Simulation summary

crystal  system  functional  remark  RA_doped − RA_clean [fΩ m²]  specific resistance [fΩ m²]  average reflection probability R [%]  Landauer conductance per unit area [×10¹⁵ S/m²]
Ni at the Σ3(111)[1-10] symmetric tilt CTB of fcc Rh  substituting for Rh, 5.33 solute atoms per nm²  r²SCAN + Landauer transport  this method missed its lab check on pure metals' clean boundaries; what a magnetic solute adds depends strongly on the functional; the functionals differ on the solute's moment; may not be converged  0.152  0.226  33.4  1.476